DFT results

Ca$_{2}$LuN$_{2}$ (space group P6$_{3}$/mmc, hexagonal); r2SCAN; formation energy: -1.3 eV per atom
Ba$_{3}$CrS$_{5}$ (space group P6$_{3}$/mcm, hexagonal); r2SCAN+rVV10; formation energy: -1.9 eV per atom
K2CrF5 (space group P4/mmm); r2SCAN+U; formation energy: -3.1 eV per atom
WICl3 (space group Cmmm); HSEsol; formation energy: -0.7 eV per atom
La$_{2}$Co$_{4}$Ge$_{3}$Sb (space group Amm2, orthorhombic); r2SCAN; formation energy: -0.5 eV per atom
Mn(NH2)2 (space group Ibam); r2SCAN+rVV10; formation energy: -0.4 eV per atom
PaTcP (space group P63/mmc); PBEsol; formation energy: -0.8 eV per atom
WTeSe (space group Pm, monoclinic); r2SCAN+rVV10; formation energy: -0.3 eV per atom
CsMnCl$_{4}$ (space group R$\bar{3}$, rhombohedral); r2SCAN+U; formation energy: -1.6 eV per atom
BaIn$_{2}$GeS$_{6}$ (space group P1, triclinic); r2SCAN+rVV10; formation energy: -1.0 eV per atom
KTbS$_{2}$ (space group R$\bar{3}$m, rhombohedral); r2SCAN+rVV10; formation energy: -2.2 eV per atom
CeIrAl (space group Pnma); r2SCAN; formation energy: -0.9 eV per atom
PbBi2Se4 (space group R-3m); PBE; formation energy: -0.4 eV per atom
Sr$_{2}$Zn$_{2}$SnN$_{4}$ (space group R$\bar{3}$m, rhombohedral); r2SCAN; formation energy: -0.4 eV per atom
LiV$_{2}$O$_{4}$ (space group P2/m, monoclinic); r2SCAN+U; formation energy: -2.4 eV per atom
CsCl-type CsI; PBE; formation energy: -1.5 eV per atom [experiment: formation enthalpy -337 kJ/mol, or -1.75 eV/atom (298 K)]
Rb2CuAuCl6 (space group C2/m); HSEsol; formation energy: -1.2 eV per atom
Pb$_{3}$(PO$_{4}$)$_{2}$ (space group Cm, monoclinic); r2SCAN+rVV10; formation energy: -2.1 eV per atom [experiment: Pb3(PO4)2 (C2/c): formation enthalpy -2594 kJ/mol (298.15 K)]
Ba$_{2}$PbI$_{6}$ (space group P$\bar{6}$2m, hexagonal); r2SCAN+rVV10; formation energy: -1.6 eV per atom
La$_{2}$Ir$_{2}$Zn (space group P4/mbm, tetragonal); r2SCAN; formation energy: -0.6 eV per atom
Ag$_{2}$La$_{2}$MgTe$_{5}$ (space group R3m, rhombohedral); r2SCAN+rVV10; formation energy: -1.1 eV per atom
ordered In$_{0.2}$Al$_{0.8}$As (space group P2$_{1}$, monoclinic); r2SCAN; formation energy: -0.6 eV per atom
TiBeGe (space group P6$_{3}$/mmc, hexagonal); r2SCAN; formation energy: -0.5 eV per atom
BiCuSn$_{3}$Se$_{5}$ (space group P3m1, trigonal); r2SCAN; formation energy: -0.4 eV per atom
Ra$_{2}$MgMoO$_{6}$ (space group Fm$\bar{3}$m, cubic); r2SCAN+rVV10; formation energy: -2.9 eV per atom
LaYNiMnO6 (space group P-1); r2SCAN; formation energy: -2.8 eV per atom
HfTaFe2Sb2 (space group I-42d); PBE; formation energy: -0.3 eV per atom
Zn2SiS4 (space group P-42m); r2SCANh; formation energy: -0.9 eV per atom
TcP$_{2}$O$_{7}$ (space group C2/c, monoclinic); r2SCAN; formation energy: -2.1 eV per atom
LiPd$_{3}$ (space group Fm$\bar{3}$m, cubic); PBE; formation energy: -0.2 eV per atom
Sr$_{4}$CaGaSi$_{2}$ (space group I4/mcm, tetragonal); r2SCAN; formation energy: -0.5 eV per atom
Cs2PtBrCl3 (space group Amm2); r2SCAN; formation energy: -1.6 eV per atom